Computed values

| Formula | Symmetry | Functional | Result |
|---|---|---|---|
| La2ScTiO6 | P21/c, #14 | r2SCAN+U | C46 -3.6 GPa |
| TaV2Mo2 | R-3m | DFT (r2SCAN) | C11 319 GPa; C12 174 GPa; C13 186 GPa; C33 286 GPa; C44 103 GPa; C14 26.2 GPa |
| SrAu2Ga5 | C2/m, #12 | DFT (r2SCAN) | C44 24.2 GPa; C55 34.9 GPa; C66 33.3 GPa; C15 2.7 GPa; C25 -8.6 GPa; C35 -5.0 GPa |
| Ba2P7I | P21/m, #11 | r2SCAN+rVV10 | C11 61.2 GPa; C12 14.9 GPa; C13 27.3 GPa; C22 58.9 GPa; C23 16.7 GPa; C33 60.9 GPa |
| Sn(IO3)4 | P-1 | r2SCAN+rVV10 | C45 -6.6 GPa; C46 -5.5 GPa; C56 11.3 GPa |
| LiCaAs | Pnma, #62 | DFT (r2SCAN) | C11 109 GPa; C12 20.7 GPa; C13 16.6 GPa; C22 111 GPa; C23 38.8 GPa; C33 58.4 GPa |
| Ti2MoC3 | Pnma, #62 | DFT (r2SCAN) | C44 197 GPa; C55 237 GPa; C66 195 GPa |
| EuSn | Cmcm | DFT (r2SCAN) | C44 16.8 GPa; C55 44.3 GPa; C66 16.0 GPa |
| Fe3GaC | R-3m, #166 | DFT (r2SCAN) | C11 289 GPa; C12 122 GPa; C13 105 GPa; C33 209 GPa; C44 92.0 GPa; C14 31.6 GPa |
| Hf3Ni2Pd2As4 | Pm | DFT (r2SCAN) | C44 66.2 GPa; C55 59.1 GPa; C66 74.2 GPa; C15 0.3 GPa; C25 0.3 GPa; C35 -8.9 GPa |
| BaH2SiP4O14 | P-1, #2 | DFT (r2SCAN) | C11 149 GPa; C12 22.3 GPa; C13 26.6 GPa; C22 170 GPa; C23 43.4 GPa; C33 80.6 GPa |
| InGaSn3 | P21/m | DFT (r2SCAN) | C44 11.7 GPa; C55 7.1 GPa; C66 4.3 GPa; C15 -3.0 GPa; C25 4.3 GPa; C35 -0.4 GPa |